Simulation summary

Within r2SCAN+D4, I-MoCu<sub>2</sub>S<sub>4</sub> is found to have a bulk modulus B<sub>0</sub> of 31 GPa.
Within r²SCAN, GaAuZr (P-6m2, #187) is found to have a bulk modulus B<sub>0</sub> of 138 GPa.